DFT results

Formula	Space group	Functional	Bulk modulus [GPa]
Ag2MgGeS4	I-4	PET-OMat-S (machine-learned potential)	55
Pd3Co4FeB8	P1	PET-OMat-S (machine-learned potential)	261
SnZnPdIr	I-4m2	GGA-PBEsol	186
Zr2TaRh	P4/mmm	GGA-PBEsol	161
Tl2SrBaI6	R3	r²SCAN	15
NiPt2Ti3Si3	Imm2	GGA-PBEsol	176
Co2In3	P-3m1	PET-OMat-S (machine-learned potential)	97
Rh2Cr	P63/mmc	PET-OMat-S (machine-learned potential)	239